Calculated properties

compound	space group	case	method	enthalpy difference with respect to the Fd$\bar{3}$m structure [meV atom⁻¹]
O$_{3}$PbSn	Pnma	at p = 6 GPa	r2SCAN	-166.5